* ordered W0.25Mo0.75O3, 2D slab, biaxially strained in plane by -2%: PBE electron band mass 0.51 m₀
* Ga2SrSe4 (Cccm), (010) plane strained biaxially by +2.4%, remaining dimensions unchanged: r2SCAN electron band mass 0.41 m₀
* Nb2LiKO6 (R3m), (0001) in-plane biaxial strain of -0.8%: PBEsol electron band mass 1.85 m₀
* NaLiTa2O6 (R3): PBEsol (remark: doubtful) electron band mass 0.84 m₀